Computed values

rock-salt MgS (Fm-3m), neutral S vacancy, 32-atom cell
functional: PBEsol
mean radial shift ⟨Δr⟩ of the defect's first neighbours (negative if inward): -0.072 angstrom
maximum atomic displacement in the host lattice: 0.072 angstrom

TiNbGe4 (F222)
functional: PBE
average volume per atom: 16 Å³/atom

tetragonal Pb2SSe (No. 123)
functional: PET-OMAD-S (machine-learned potential)
average volume per atom: 27 Å³/atom

NiGe (R-3m), (11-20) surface, 7.0 Å film
functional: PBEsol
surface energy per unit area: 1.0 J/m2

monoclinic AlIn2N3 (No. 8), neutral vacancy on the N sublattice (V_N) (site 3 of 6), relative to the pure elements, supercell of 24 atoms
functional: PBEsol
formation energy E_f: 3.0 eV

(010) monoclinic Pb5S4Te surface (No. 12), t_film = 4.3 Å
functional: HSE06
conduction band minimum below the vacuum level: 3.0 eV

Cr, film, in (111) orientation,, thickness ≈ 7 Å, Mo substituted for the outermost Cr
functional: HSE06
WF: 3.4 eV

CdS, (11-20) film, about 8 Å thick
functional: HSE03
conduction band minimum below the vacuum level: 3.9 eV

monoclinic Sn2Pb2Ga (No. 13)
functional: PBEsol
N(E) within ~0.2 eV of E_F: 0.460 states/eV per atom

orthorhombic TaTiSi4 (No. 22), neutral vacancy on the Ti sublattice (V_Ti), calculated in a cell of 36 atoms
functional: PBE
N(E) within ~0.4 eV of E_F: 0.301 states/eV per atom

(001) cubic Al12W surface (No. 204), t_film = 11.3 Å
functional: PBEsol
⟨d_NN⟩: 2.688 angstrom
separation of the film's two opposite outermost atomic planes: 10.01 angstrom
smallest interatomic separation: 2.618 angstrom

monoclinic Sn2Ge2CSi7 (No. 8)
functional: PBE
density: 3.865 g/cm3
⟨d_NN⟩: 2.271 angstrom
cell parameter a: 12.92 angstrom
lattice constant b: 3.906 angstrom
cell length c: 11.11 angstrom
β angle of the conventional unit cell: 115.0 °